Simulation summary

Q: What does LAK on r²SCAN geometries give for a Ga atom (bonded to 4 O; 2.25 Å from the defect) at an O vacancy (charge +2; the missing O was bonded to 2 Ga and 1 Zn; nearest metals Ga at 2.2 Å, Zn at 2.3 Å, Ga at 2.6 Å, Zn at 3.0 Å and Ga at 3.3 Å) in a-InGaZnO₄ (low density, 5.24 g/cc) (remark: such values missed their lab check; a learned potential made the glass; the structure isn't a minimum in HSE06; includes a lasting rearrangement of the glass)?
A: The ⁷¹Ga quadrupolar coupling constant C_Q is 19.1 MHz.